DFT results

Crystal; Symmetry; Case; Functional; Result
monoclinic strontium calcium bismuth nitride SrCa2BiN3; P21/m, #11; -; r2SCAN; "mass per unit volume 4.64 g/cc; energy relative to competing phases 36 meV per atom; cohesive energy (E_coh) 4.06 eV/atom; DOS at the Fermi level 0.25 per eV per atom"
orthorhombic nickel copper silicide NiCuSi2; Cmm2, #35; -; r2SCAN; "mass per unit volume 5.93 g/cc; energy relative to competing phases 26 meV per atom; cohesive energy (E_coh) 4.73 eV/atom; DOS at the Fermi level 0.26 per eV per atom"
triclinic O6STe; P-1, #2; -; r2SCAN+U+rVV10; mass per unit volume 4.21 g/cc
CoPd7Si4; P-6; -; r2SCAN; "mass per unit volume 9.09 g/cc; energy relative to competing phases 55 meV per atom; cohesive energy (E_coh) 4.92 eV/atom; DOS at the Fermi level 0.25 per eV per atom"
triclinic MgO6Sc2Si; P-1, #2; no spin; r2SCAN+U; mass per unit volume 3.51 g/cc
tetragonal Al3As2CuSe2; P-4m2, #115; -; r2SCAN; "mass per unit volume 4.22 g/cc; energy relative to competing phases 10 meV per atom; cohesive energy (E_coh) 3.86 eV/atom"
triclinic copper ruthenium oxide Cu2RuO4; P-1, #2; -; r2SCAN; "mass per unit volume 6.55 g/cc; energy relative to competing phases 48 meV per atom; cohesive energy (E_coh) 4.54 eV/atom; DOS at the Fermi level 0.25 per eV per atom"
orthorhombic GeN4Zr2; Pmma, #51; -; r2SCAN; "mass per unit volume 5.92 g/cc; cohesive energy (E_coh) 6.15 eV/atom; DOS at the Fermi level 0.089 per eV per atom"
monoclinic FO3SnV; C2/c, #15; -; r2SCAN+rVV10; "mass per unit volume 5.50 g/cc; energy relative to competing phases 84 meV per atom; cohesive energy (E_coh) 5.37 eV/atom"
YCoHfN3; C2/m; -; r2SCAN; "mass per unit volume 8.98 g/cc; energy relative to competing phases 39 meV per atom; cohesive energy (E_coh) 6.28 eV/atom; DOS at the Fermi level 0.16 per eV per atom"
Hg2Zn3Te5; P-6m2; -; r2SCAN+rVV10; "mass per unit volume 6.61 g/cc; energy relative to competing phases 209 meV per atom; cohesive energy (E_coh) 2.08 eV/atom; DOS at the Fermi level 0.48 per eV per atom"
orthorhombic magnesium cobalt tin sulfide MgCoSnS3; Pnma, #62; -; r2SCAN; "mass per unit volume 3.71 g/cc; cohesive energy (E_coh) 3.93 eV/atom"
Cu5InTe4; Cm; -; r2SCAN+rVV10; "mass per unit volume 6.82 g/cc; energy relative to competing phases 57 meV per atom; cohesive energy (E_coh) 3.45 eV/atom; DOS at the Fermi level 0.14 per eV per atom"
CaCuNiTe3; P3; -; r2SCAN; "mass per unit volume 5.84 g/cc; energy relative to competing phases 76 meV per atom; cohesive energy (E_coh) 3.59 eV/atom; DOS at the Fermi level 0.35 per eV per atom"
monoclinic copper magnesium molybdenum nitride CuMgMo2N3; P2/m, #10; -; r2SCAN; "mass per unit volume 7.53 g/cc; energy relative to competing phases 61 meV per atom; cohesive energy (E_coh) 5.17 eV/atom; DOS at the Fermi level 0.18 per eV per atom"
triclinic BiGeO7Ru; P-1, #2; -; r2SCAN+rVV10; "mass per unit volume 5.85 g/cc; energy relative to competing phases 88 meV per atom; cohesive energy (E_coh) 4.56 eV/atom; DOS at the Fermi level 0.10 per eV per atom"
trigonal lanthanum gallium tungsten oxide LaGaWO6; P-31c, #163; -; r2SCAN; "mass per unit volume 6.80 g/cc; energy relative to competing phases 64 meV per atom; cohesive energy (E_coh) 6.24 eV/atom"
monoclinic Al3N5NiSi; P21, #4; -; r2SCAN; "mass per unit volume 3.85 g/cc; energy relative to competing phases 63 meV per atom; cohesive energy (E_coh) 5.62 eV/atom"
trigonal intermetallic Zr3TaRe6Zn2; P3m1, #156; -; r2SCAN; "mass per unit volume 14.11 g/cc; energy relative to competing phases 68 meV per atom; cohesive energy (E_coh) 6.43 eV/atom; DOS at the Fermi level 0.40 per eV per atom"
tetragonal strontium copper oxide SrCu3O3; I-4m2, #119; -; r2SCAN; "mass per unit volume 5.12 g/cc; energy relative to competing phases 114 meV per atom; cohesive energy (E_coh) 4.36 eV/atom; DOS at the Fermi level 0.06 per eV per atom"
YSbSe4; P21/m; -; r2SCAN+rVV10; "mass per unit volume 5.42 g/cc; energy relative to competing phases 34 meV per atom; cohesive energy (E_coh) 4.01 eV/atom"
tetragonal BaO6STe; P-421m, #113; -; r2SCAN; "mass per unit volume 4.30 g/cc; energy relative to competing phases 104 meV per atom; cohesive energy (E_coh) 4.58 eV/atom"
trigonal magnesium vanadium oxide Mg4VO5; P-3m1, #164; -; r2SCAN; "mass per unit volume 4.02 g/cc; energy relative to competing phases 58 meV per atom; cohesive energy (E_coh) 5.34 eV/atom"
orthorhombic neodymium copper oxide Nd2Cu2O5; Pbam, #55; -; r2SCAN+U; "mass per unit volume 7.61 g/cc; energy relative to competing phases 32 meV per atom"